Calculated properties

[r2SCAN] Y2ScInN (space group P4/mmm): Im ε_inter at ħω = 3 eV = 13, Im ε_inter at ħω = 5 eV = 6.0
[r2SCAN] VCoNi (space group Cmcm): Im ε_inter at ħω = 0.5 eV = 42, Im ε_inter at ħω = 0.75 eV = 62, Im ε_inter at ħω = 1 eV = 50, Im ε_inter at ħω = 1.25 eV = 36, Im ε_inter at ħω = 1.5 eV = 44, Im ε_inter at ħω = 2 eV = 46
[r2SCAN] Ba2Pt5Au5 (space group Pmmm): Im ε_inter at ħω = 3 eV = 12, Im ε_inter at ħω = 5 eV = 5.5
[r2SCAN] NbRh3 (space group Pm-3m): Im ε_inter at ħω = 3 eV = 41, Im ε_inter at ħω = 5 eV = 9.1